Q: What does r2SCAN+rVV10 give for a neutral magnesium vacancy (site 3 of 3) in monoclinic Mg3CdZn2Se6 in Cm (supercell of 36 atoms)?
A: The net magnetic moment of the simulation cell (spin only) is 2 Bohr magnetons and the maximum atom-resolved spin moment is 0.288 Bohr magnetons.

Q: What does HISS give for monoclinic Y3Cu4Si2 (001) in C2/m (7.7 Å thick film)?
A: The workfunction is 3.46 eV.

Task: estimate the DFT-HSE06 result for As substituting for N (site 2 of 3) in alpha-P3N5 in C2/c (1 in 20).
Answer: lattice parameter a 8.184 Å, b 5.880 Å, unit-cell parameter c 9.282 Å, ⟨d_NN⟩ (dopant site, 2-fold coordination) 2.164 Å and volume change per atom 1.859 %

Task: estimate the DFT-r2SCAN result for monoclinic Sc4AsTe3Se in Cm.
Answer: density 5.122 g/cm^3, mean nearest-neighbour (NN) spacing 2.727 Å, lattice parameter a 12.59 Å, b 5.831 Å, unit-cell parameter c 8.854 Å and interaxial angle β in the conventional cell 134.4 °